Hf6Co8Be15 (space group R3m) was studied in r2SCAN meta-GGA, where its formation energy equals -0.27 eV/atom.
Within r2SCAN meta-GGA, monoclinic Ga$_3$IrTm$_2$ (space group Cm, monoclinic) is found to have a theoretical density of 10.80 g/cm3, a formation energy ΔE$_{cp}$ relative to the most competing phases of 51 meV/atom and a N(E$_F$) of 0.51 per eV per atom.
Within r2SCAN meta-GGA, the (010) surface of Ba10Gd3Y2Cu15O35 (space group Pmmm) is found to have a γ$_{surf}$ of 0.78 J m⁻².
The (100) face of ZrGa2-type Al$_2$Ti was studied in r2SCAN meta-GGA, where its γ$_{surf}$ equals 1.89 J m⁻².
tetragonal Sn$_5$In$_{24}$ (space group I4/m, tetragonal) was studied in r2SCAN meta-GGA, where its net magnetic moment μ equals 0.00 μB per atom.
Within DFT (PBEsol), half-Heusler BiNiY (space group F-43m, cubic) is found to have a net magnetic moment μ of 0.00 μB per atom.
Within AFQMC on cohesion (against r2SCAN), tetragonal CaSrS$_2$ (space group P4/mmm, tetragonal) is found to have a ΔE$_{coh}$ (AFQMC − DFT) of -0.06 eV/atom.
monoclinic double perovskite strontium yttrium niobate was studied in r2SCAN meta-GGA, where its formation energy equals -3.40 eV/atom.
Within G0W0@HSE06 with spin-orbit coupling, rhombohedral Sb$_2$TeBr (space group R-3m, rhombohedral) (start: HSE06) is found to have a class margin from G₀W₀ quasiparticle energies of 0.27 eV and a signed inversion gap at the G0W0 level (negative when bands are inverted) of 0.27 eV.
The (11-20) surface of ZnInSbSe (space group R3m) was studied in r2SCAN+rVV10, where its ionization potential equals 4.86 eV.
cubic AlTiAu$_2$ (space group Fm-3m, cubic) was studied in the RPA on the bulk modulus (on r2SCAN's orbitals), where its B$_0$ (RPA) equals 148 GPa.
tetragonal CrPtO$_4$ (space group I4$_1$md, tetragonal) was studied in r2SCAN+U, where its maximum local magnetic moment equals 2.08 μB, its μ_0M_s equals 0.38 T, its abs((N_↑ − N_↓)/(N_↑ + N_↓)) at E$_F$ equals 100 % and its energetic preference for ferromagnetism over the lowest-lying alternative ordering equals 58 meV per magnetic atom.